## monoclinic Mo₃O₉·H₂O (#8)
r²SCAN+rVV10 results
net magnetic moment μ: 0.0 μB per atom

## tetragonal LiCuZn₂ (#123)
r²SCAN results
enthalpy of formation: -0.1 eV per atom